cobalt at the Σ7 (321)[-111] symmetric tilt grain boundary in fcc copper, most stable site, one solute atom per 0.96 nm² | r2SCAN | shortest Co-Cu distance from the solute 2.45 Å | Bader charge of the Co solute 0.21 e | Hirshfeld magnetic moment of the Co solute 1.85 μB | Voronoi volume of the Co solute 11.8 Å³